CsCaCrF<sub>6</sub> (Imma, #74) was studied in r2SCAN+U, where its avg. Bader charge (Cs) equals 0.95 e, its avg. Bader charge (Ca) equals 1.68 e, its avg. Bader charge (Cr) equals 2.07 e and its avg. Bader charge (F) equals -0.78 e.

Within DFT (r2SCAN), SrCa<sub>3</sub>Ni<sub>8</sub> (R3m, #160) is found to have an avg. Bader charge (Sr) of 1.16 e, an avg. Bader charge (Ca) of 1.25 e and an avg. Bader charge (Ni) of -0.62 e.

EuMnH<sub>5</sub> (Pnma, #62) was studied in DFT (r2SCAN), where its avg. Bader charge (Eu) equals 1.55 e, its avg. Bader charge (Mn) equals 0.90 e and its avg. Bader charge (H) equals -0.49 e.

Within r2SCAN+rVV10, NbSeI (R3m, #160) is found to have an avg. Bader charge (Nb) of 1.32 e, an avg. Bader charge (Se) of -0.81 e and an avg. Bader charge (I) of -0.51 e.

Within DFT (r2SCAN), Mo2Ga2Al7 (C2/m) is found to have an avg. Bader charge (Mo) of -2.10 e, an avg. Bader charge (Ga) of -1.34 e and an avg. Bader charge (Al) of 0.98 e.

Within r2SCAN+rVV10, Ag3Pd3Te8 (R-3m) is found to have an avg. Bader charge (Ag) of 0.09 e, an avg. Bader charge (Pd) of -0.10 e and an avg. Bader charge (Te) of 0.01 e.

Tl<sub>2</sub>TeOF<sub>4</sub> (Cmcm, #63) was studied in r2SCAN+rVV10, where its avg. Bader charge (Tl) equals 0.88 e, its avg. Bader charge (Te) equals 2.57 e, its avg. Bader charge (O) equals -1.20 e and its avg. Bader charge (F) equals -0.78 e.

Within r2SCAN+rVV10, Mo<sub>3</sub>Te<sub>2</sub>S<sub>4</sub> (P3m1, #156) is found to have an avg. Bader charge (Mo) of 1.09 e, an avg. Bader charge (Te) of -0.26 e and an avg. Bader charge (S) of -0.69 e.

Within r2SCAN+U, Sr<sub>3</sub>CoFe<sub>2</sub>O<sub>9</sub> (C2/m, #12) is found to have an avg. Bader charge (Sr) of 1.64 e, an avg. Bader charge (Co) of 1.75 e, an avg. Bader charge (Fe) of 1.96 e and an avg. Bader charge (O) of -1.18 e.

Within DFT (r2SCAN), Mg<sub>3</sub>Ni<sub>2</sub>Ga<sub>3</sub> (Cmcm, #63) is found to have an avg. Bader charge (Mg) of 1.57 e, an avg. Bader charge (Ni) of -1.13 e and an avg. Bader charge (Ga) of -0.82 e.

Sc5Ag4Au (P4/mmm) was studied in DFT (r2SCAN), where its avg. Bader charge (Sc) equals 1.57 e, its avg. Bader charge (Ag) equals -1.52 e and its avg. Bader charge (Au) equals -1.79 e.

Ni3PtO (Pm-3m) was studied in DFT (r2SCAN), where its avg. Bader charge (Ni) equals 0.64 e, its avg. Bader charge (Pt) equals -0.79 e and its avg. Bader charge (O) equals -1.12 e.

Within DFT (r2SCAN), Y2Ni2Al3 (C2/m) is found to have an avg. Bader charge (Y) of 1.54 e, an avg. Bader charge (Ni) of -2.60 e and an avg. Bader charge (Al) of 0.71 e.

barium diamide (I4<sub>1</sub>/amd, #141) was studied in DFT (r2SCAN), where its avg. Bader charge (Ba) equals 1.56 e, its avg. Bader charge (N) equals -1.35 e and its avg. Bader charge (H) equals 0.28 e.

Within DFT (r2SCAN), Na<sub>2</sub>AgPtO<sub>4</sub> (P2/m, #10) is found to have an avg. Bader charge (Na) of 0.87 e, an avg. Bader charge (Ag) of 0.85 e, an avg. Bader charge (Pt) of 1.56 e and an avg. Bader charge (O) of -1.04 e.

Ti<sub>2</sub>CrIr<sub>2</sub>CuAl<sub>2</sub> (P-4m2, #115) was studied in DFT (r2SCAN), where its avg. Bader charge (Ti) equals 1.43 e, its avg. Bader charge (Cr) equals 0.23 e, its avg. Bader charge (Ir) equals -3.10 e, its avg. Bader charge (Cu) equals -0.52 e and its avg. Bader charge (Al) equals 1.81 e.

Rb2MgBrCl3 (Immm) was studied in r2SCAN+rVV10, where its avg. Bader charge (Rb) equals 0.87 e, its avg. Bader charge (Mg) equals 1.74 e, its avg. Bader charge (Br) equals -0.85 e and its avg. Bader charge (Cl) equals -0.88 e.

MnN<sub>2</sub>Br<sub>2</sub> (C2/m, #12) was studied in r2SCAN+rVV10, where its avg. Bader charge (Mn) equals 1.32 e, its avg. Bader charge (N) equals -0.01 e and its avg. Bader charge (Br) equals -0.65 e.

Sc<sub>3</sub>Ni<sub>8</sub>Pt (R3m, #160) was studied in DFT (r2SCAN), where its avg. Bader charge (Sc) equals 1.57 e, its avg. Bader charge (Ni) equals -0.46 e and its avg. Bader charge (Pt) equals -1.01 e.

Within DFT (r2SCAN), ScRu<sub>5</sub>Al<sub>4</sub> (P4/mmm, #123) is found to have an avg. Bader charge (Sc) of 1.47 e, an avg. Bader charge (Ru) of -1.90 e and an avg. Bader charge (Al) of 2.01 e.

NaTlZnI4 (P21/m) was studied in r2SCAN+rVV10, where its avg. Bader charge (Na) equals 0.88 e, its avg. Bader charge (Tl) equals 0.65 e, its avg. Bader charge (Zn) equals 0.80 e and its avg. Bader charge (I) equals -0.58 e.

Within DFT (r2SCAN), spinel magnesium scandium selenide is found to have an avg. Bader charge (Mg) of 1.66 e, an avg. Bader charge (Sc) of 1.83 e and an avg. Bader charge (Se) of -1.33 e.

Within DFT (r2SCAN), PdSc<sub>6</sub>Se<sub>3</sub>S<sub>2</sub> (C2/m, #12) is found to have an avg. Bader charge (Pd) of -1.96 e, an avg. Bader charge (Sc) of 1.62 e, an avg. Bader charge (Se) of -1.47 e and an avg. Bader charge (S) of -1.66 e.

BaSr<sub>4</sub>Ti<sub>5</sub>O<sub>15</sub> (P4/mmm, #123) was studied in DFT (r2SCAN), where its avg. Bader charge (Ba) equals 1.56 e, its avg. Bader charge (Sr) equals 1.63 e, its avg. Bader charge (Ti) equals 2.34 e and its avg. Bader charge (O) equals -1.32 e.